First-principles data

Within GAM, a (010) thin film of Ca3YZr2N6 (about 10 Å thick ({11-20} on the underlying hexagonal axes), with Cd for the outermost Ca) is found to have a work function of 4.9 eV.
A Co_Zn center in ZnTe in P6_422 (1 in 12) was studied in mBEEF (remark: doubtful: it includes the strain energy of another functional's geometry), where its substitution energy equals 0.9 eV.
Within mBEEF, a v_Mg^{0} center (next to 4 Ca and 4 La) in Ca3Mg4La in P4/mmm (32-atom cell, from the pure elements) (remark: doubtful: it includes the strain energy of another functional's geometry) is found to have a formation energy of 1.0 eV.
Within HLE17, Sb substituting for Co (6-fold site) in Hf4Co7Ge6 in Im-3m (1 in 14) is found to have a density of states within about 0.4 eV of the Fermi level of 0.757 states/eV per atom.
A Na_Be^{0} center in NaBeP in P6_3/mmc (54-atom cell) was studied in PBEsol, where its net spin moment of the cell equals 1 μB and its largest spin moment on one atom equals 0.105 μB.
Within PBEsol, SrGeSe3 in C2/m is found to have a hole mass (harmonic mean over directions) of 0.662 m_e, a shear modulus (Hill average) of 15.03 GPa, a Young's modulus (Hill average) of 38.99 GPa, a Poisson's ratio (Hill average) of 0.297 and a longitudinal speed of sound in a polycrystal of 3.268 km/s.
Within PBEsol+SOC, a (001) thin film of InSn2 (about 7 Å thick) is found to have a work function of 4.1 eV.
Within HSE06, InAu2SbBi2(11-20) in R3m (9.4 Å film) (remark: doubtful: it includes the strain energy of another functional's geometry) is found to have a surface energy of 0.4 J/m2.
Within N12, a P_O center in ilmenite NiTiO3 in R-3 (1 in 24) (remark: not the ground state; doubtful: it includes the strain energy of another functional's geometry) is found to have a substitution energy of 5.3 eV.
Within BLYP, Nb2VW9 in Immm (remark: doubtful: the average over energy may be far from the value at the Fermi level itself, and can even change the other way) is found to have a density of states within about 0.4 eV of the Fermi level of 0.454 states/eV per atom.
Within r2SCAN, Cd2Al3InO8 in R-3m is found to have a hole mass (harmonic mean over directions) of 1.763 m_e, a shear modulus (Hill average) of 69.25 GPa, a Young's modulus (Hill average) of 183.7 GPa, an energy of mixing from CdIn2O4 and CdAl2O4 in the Fd-3m structure of 19.00 meV/atom, a Poisson's ratio (Hill average) of 0.326 and a longitudinal speed of sound in a polycrystal of 6.804 km/s.
Fe2Co2Pd4As3P in Fmm2 was studied in AM05 (remark: doubtful: it includes the strain energy of another functional's geometry), where its energy of mixing from FeCoPd2P2 and FeCoPd2As2 in the P-4m2 structure equals -13.74 meV/atom.
A neutral Pt vacancy in CoPtF6 in P-31c (48-atom cell) was studied in r2SCAN, where its mean outward shift of the defect site's first shell of neighbours equals 0.195 Å and its largest shift of a host atom equals 0.211 Å.
Within HSE06, Sc2TiZn3(110) in P4/mmm (9.1 Å film) (remark: doubtful: it includes the strain energy of another functional's geometry) is found to have a surface energy of 1.6 J/m2.
Within r2SCAN, a sheet of SnO2 is found to have an electron affinity of 5.4 eV.
Mo2CoRh5 in Amm2 was studied in MACE-MPA-0 (machine-learned potential), where its transverse speed of sound in a polycrystal equals 3.519 km/s and its elastic Debye temperature equals 485.7 K.
Within MVS, a nanosheet of Nb2CSSe (remark: doubtful) is found to have a work function of 5.4 eV.
Ta2NbWC3 in R3m was studied in r2SCAN, where its formation energy equals -0.5 eV/atom.
An As_S center in ordered BeS0.5Se0.5 in P-4m2 (1 in 16) was studied in HSE06, where its lattice constant a equals 3.551 Å, its lattice constant c equals 4.986 Å, its mean distance from the doped site to its 4 nearest neighbours equals 2.243 Å and its change in volume per atom equals 0.607 %.
BaYZn2Ge2 in P-3m1 was studied in PBEsol, where its volume equals 23 Å³/atom.
Pb6HfO8 in Fm-3m was studied in PBEsol (remark: doubtful: the gap is so narrow that the bands may be crossed or inverted), where its calculated band gap equals 0.0 eV.
A H_i^{0} center in BaBr2 in P31m (27-atom cell) was studied in vdW-DF-C09 (remark: doubtful), where its calculated widest gap near the Fermi level equals 2.071 eV.
Within r2SCAN, a v_C^{0} center (next to 3 Nb and 3 Ta) in TiTa2NbC3 in R3m (28-atom cell, from the pure elements) is found to have a formation energy of 2.0 eV.
Within SevenNet-0 (machine-learned potential), Ag2SiO3 in Pmmn is found to have a shear modulus (Hill average) of 26.67 GPa, a Young's modulus (Hill average) of 72.92 GPa, a highest zone-centre vibration of the computed cell of 996.7 cm⁻¹, a Poisson's ratio (Hill average) of 0.367, a longitudinal speed of sound in a polycrystal of 4.571 km/s and a transverse speed of sound in a polycrystal of 2.093 km/s.